A H interstitial defect in silicon (charge state 0, total spin 1/2, approximate point group D3d (-3m)) was studied in DD-PBE0 on HSE06 geometries (remark: this charge is never the stable one; probably depends on the cell's size), where its total net spin on hydrogen atoms equals 0.06 electrons and its total net spin on silicon atoms equals 0.94 electrons.

An O atom (neighbours Ga at 1.78 Å (which has 4 O), Zn at 1.91 Å (4 O), Zn at 1.93 Å (4 O); 2.27 Å from the defect) at an O vacancy holding one H (charge +1; as H on metal; the missing O was bonded to 2 Ga and 1 Zn; nearest metals Ga at 1.8 Å, Zn at 2.0 Å, Ga at 2.5 Å, Zn at 3.1 Å and Ga at 3.3 Å) in a-Ga-Zn-O (cation ratio Ga:Zn = 2:1) was studied in LAK ΔSCF on r²SCAN geometries (remark: not checked against measurements; a learned potential made the glass; without the cell's charged background, about 0.2 eV higher per unit of positive charge), where its core-electron binding energy shift ΔCEBE of O 1s from the O mean in the defect-free film equals -0.32 eV.

Within rev-vdW-DF2, *SiH3SiH → *SiH3 + *SiH on the Si-terminated (112) facet of tetragonal-phase WSi2 is found to have a length of the breaking Si-Si bond at the TS of 2.60 Å, a ν_imag of the transition state (magnitude, slab frozen) of 135 cm^-1, a Q_ads^TS (Bader, net) of -0.06 e and a zero-point energy correction to the forward activation energy of -0.05 eV.

A Cl atom (bonded to Si; one of 2 alike) of intact adsorbed SiHCl3 on amorphous Al2O3 with 7.2 OH per nm² (coverage 0.90 per nm²) was studied in r²SCAN+rVV10 (remark: one small patch, and a learned potential made the glass; the surface is metastable, as it has a lower form; at best metastable, as a reacted form is lower; a bond of the surface opens), where its chlorine–silicon bond length equals 2.08 Å and its perpendicular height above the outermost heavy atom of the adsorbate-free substrate equals 1.1 Å.

Within RPBE//r²SCAN+rVV10, a neutral Ge atom on Si's site in 2×1-reconstructed clean Si(001) surface at −1.5% biaxial in-plane strain (2.29 nm² simulation cell) (remark: r2SCAN+rVV10 missed its lab check) is found to have a segregation energy from layer 9 to layer 6, negative if favorable of 0.00 eV.

Within PBE0-D3(BJ), the gas-phase reaction Ge(NMe2)2(OiPr)2 → Ge(NMe2)(OiPr)2 + NMe2 (remark: not checked against measurements) is found to have a bond dissociation enthalpy at 298 K of 295.1 kJ/mol and a ΔrS(298 K, 1 bar) of 211 J/(mol K).

gaseous Mo(NtBu)2(NH2) (name: amidobis(tert-butylimido)molybdenum) was studied in ωB97X-D3(BJ), where its shortest centre–ligand Mo–N bond distance equals 1.731 Å, its center-to-ligand d_max(Mo–N) equals 1.965 Å, its smallest nitrogen–molybdenum–nitrogen angle equals 116 deg and its ∠(N–Mo–N)_max equals 118 deg.

Within DFT-PBEsol, polar o-Hf0.5Zr0.5O2 with 12.5% of the cations replaced by La and 3.12% of the O sites left vacant as compensation (Hf14Zr14La4O62 SQS (one configuration), (001) film, in-plane strain 0% biaxial, single domain, long axis labelled 1, polarization axis labelled 3 with its sense taken from the fluorite parent) (remark: not checked against measurements) is found to have an elastic constant C44 of 68 GPa, an elastic constant C55 of 58 GPa and an elastic constant C66 of 74 GPa.

an adatom of silicon on the C49 HfSi2(001) surface terminated by both hafnium and silicon (unreconstructed surface) was studied in DFT-PBEsol (remark: not checked against measurements; this ideal face wouldn't be stable in equilibrium), where its E_f^eff at 300 °C (relative to stoichiometric bulk) equals -0.52 eV.

C-site Ga in 4H-silicon carbide (space group P63mc, no. 186) (4H polytype, -1 charge state at the carbon h site) was studied in HSE06 (partly with r²SCAN force constants) + T-matrix (remark: not checked against measurements; the defect's scattering is probably a little low; a weak resonance can come from the cell's size), where its ν_res for phonon scattering equals 5.0 THz.

An O atom (bonded to 2 Ga and 1 Zn; 3.63 Å from the defect) at interstitial H (charge -1; as a hydroxyl; nearest metals Zn at 2.6 Å, In at 2.7 Å, Ga at 2.7 Å, Zn at 2.8 Å and Ga at 2.9 Å) in amorphous InGaZnO4 of low density (4.75 g/cm³) was studied in DFT-r2SCAN (remark: not checked against measurements; a learned potential made the glass; metals trap two of the electrons, and in HSE06 such forms are almost never as stable as charge +1; includes a lasting rearrangement of the glass; without the cell's charged background, about 0.2 eV higher per unit of positive charge; with the core hole its sign may differ), where its initial-state O 1s core-level binding energy shift relative to the O average in the defect-free film equals 0.25 eV and its initial-state contribution to the O 1s binding energy shift, referenced to the same atom with no defect present equals -0.01 eV.

Within PBE0-D3(BJ)//ωB97X-D3(BJ), the gas-phase dissociative ionization e⁻ + Se(iPr)2 → Se(iPr)⁺ + iPr + 2 e⁻ (remark: not checked against measurements) is found to have a thermochemical threshold at 0 K of 10.91 eV.

gaseous CrCl4 (name: chromium tetrachloride) was studied in ωB97M-V without VV10//ωB97X-D3(BJ) (remark: not checked against measurements), where its isotropic static electronic polarizability equals 14.4 Å³.

Within rev-vdW-DF2//r²SCAN+rVV10, the reaction [CHO2]* + Ru(tmm)(CO)3 → [CHO2]Ru(tmm)(CO)2* + CO (Ru(tmm)(CO)3 = tricarbonyl(trimethylenemethane)ruthenium) at a full inhibitor layer of HCOOH (bound by HCOOH + OH* → CHO2* + H2O; 4.1 per nm²) on OH-terminated amorphous SiO2 (4.1 OH nm⁻²) (1.45 nm² periodic slab model) (remark: not checked against measurements; one patch of a glass that a learned potential made; the separated products may be too high; the slab has a lower form) is found to have a reaction energy from the separated reactants to the separated products of 1.29 eV.

Within r²SCAN+rVV10, tricarbonyl(trimethylenemethane)ruthenium adsorbed on amorphous Si2N2O (1.7 NH2/nm², 3.4 OH/nm², 3.4 NH/nm²) (1.18 nm² periodic slab model) (remark: one patch of a glass that a learned potential made; the slab has a lower form) is found to have a minimum H(molecule)–N(surface) distance of 2.39 Å and a Bader net charge of the adsorbate of 0.00 e.

Within r²SCAN+rVV10, the etch step *Al + *OH + HBr(g) → *Al-Br + H2O(g) (HBr turning OH into H2O) on slab of AlN(10-10) with one OH adsorbed at each top-layer Al site and one H at each top-layer N site (lateral cell size: 0.93 nm²) (remark: the saddle covers only a later part of the step; the surface is metastable, as it has a lower form) is found to have a change in the slab's outward dipole per simulation cell on going from the unreacted surface to the saddle point of -0.06 e Å.